First-principles data

When Mo2N (dimolybdenum nitride) (P-31m) (fixed Ta2N cell) is calculated with DFT (PBEsol), the mean nearest-neighbour (NN) spacing is 2.119 angstrom and the avg. NN distance at the Mo site (3 neighbors) is 2.136 angstrom.
When ordered RuSi0.5Ge1.5 (P3m1) (fixed Sn2SiGe3 cell) is calculated with DFT (r2SCAN) (remark: doubtful: a control may not isolate what it is meant to, or may not be quite as described), the mean nearest-neighbour (NN) spacing is 2.364 angstrom and the avg. NN distance at the Ru site (4 neighbors) is 2.411 angstrom.
When HfO2 (hafnium oxide) (C2/m) (fixed TiO2 cell) is calculated with DFT (r2SCAN), the mean nearest-neighbour (NN) spacing is 1.899 angstrom and the mean first-shell distance ⟨R⟩ for the Hf site is 1.972 angstrom.
We ran DFT (r2SCAN) on NbMo4Si (Amm2) (+2% uniaxial strain along [001], other dimensions held) and found that its mean nearest-neighbour (NN) spacing is 2.699 angstrom, its shortest bond length from Si to its first coordination sphere is 2.706 angstrom and its distance from Si to its farthest first-shell neighbor is 3.238 angstrom.